gas-phase reaction BeCl2 → BeCl + Cl by a collision-limit estimate on PBE0-D3(BJ) (remark: not checked against measurements) -> log10 of an upper bound on the high-pressure rate constant in s⁻¹ (200 °C) -41.5, log10 of an upper bound on the high-pressure rate constant in s⁻¹ (300 °C) -31.4, log10 of an upper bound on the high-pressure rate constant in s⁻¹ (400 °C) -24.2
amorphous In-Ga-Zn-O (In:Ga:Zn = 4:1:1), H atom (neighbours Zn at 1.66 Å (which has 3 O), In at 2.07 Å (5 O); nearest O at 2.55 and 2.58 Å) at interstitial H (charge -1; as H on metal; nearest metals Zn at 1.7 Å, In at 2.1 Å, Ga at 2.2 Å, In at 3.2 Å and In at 3.7 Å) by HSE06 on r²SCAN geometries (remark: such values missed their lab check, which had only other elements; a learned potential made the glass; usually not the lowest form at this charge; includes a lasting rearrangement of the glass) -> quadrupole coupling C_Q of ²H 0.054 MHz, field-gradient asymmetry η 0.50
substitutional Cl on the O site in a W(110)/monoclinic HfO2(010)/W(110) stack with 5.6 excess O atoms per nm², 2.1 Å from the electrode's outer plane at interface 1, at a site bonded to 2 Hf + 2 W, 9.4×10¹³ per cm² by DFT-PBEsol (remark: one site in one model; the defect moves or rebonds away from this site; includes another atom's leaving its site; includes a wider rearrangement of the stack; only its sign was checked against measurements) -> shift of the electron barrier (positive if the effective work function rises) -0.20 eV
Cs4Au7Sn2 (R-3m), r2SCAN structure by HSE06 + Boltzmann transport with a constant mean free path (remark: the same calculation in r2SCAN missed its lab check) -> apparent carrier density from the size of the mean Hall coefficient at 295 K 0.486 ×10²² cm⁻³, Hall mobility at 295 K per nm of mean free path 2.44 cm²/(V s)
amorphous InGaZnO4 (cooled at 3 K/ps), In atom (bonded to 6 O at 2.05 to 2.56 Å), defect-free, quenched sample 3 by HSE06 on r²SCAN geometries (remark: such values missed their lab check, which had only other elements; a learned potential made the glass) -> quadrupole coupling C_Q of ¹¹⁵In -404 MHz
CF3C(O)2CHC(CF3)O(a) → CHC(CF3)O(a) + CF3C(O)O(a) on the ruthenium (0001) surface by harmonic transition-state theory on optB88-vdW//rev-vdW-DF2 (remark: the same calculation in rev-vdW-DF2 missed its lab check on barriers) -> log10 of the forward rate constant in s⁻¹ (200 °C) 8.5, log10 of the forward rate constant in s⁻¹ (300 °C) 9.4, log10 of the forward rate constant in s⁻¹ (400 °C) 10.0, log10 of the backward rate constant in s⁻¹ (300 °C, per site at unit coverages) 1.5
lithium aluminide (LiAl) (Fd-3m), randomly located aluminum vacancy defects (V_Al), 6.2 per 100 lattice sites, or 12% of the Al sites by DFT-PBEsol (remark: many defects may have changed form on relaxing) -> root-mean-square displacement of the atoms from their lattice sites 0.36 Å, largest principal strain against the perfect crystal at equal volume (in any cell, uncertain by up to 2 points) 0.7 %
EtCpH adsorbed on Al/Ir-terminated IrAl(110), EtCpH: 1-ethylcyclopentadiene by rev-vdW-DF2 -> shortest bond from adsorbate C to surface Ir 2.20 Å, longest C-C bond length within the adsorbate 1.53 Å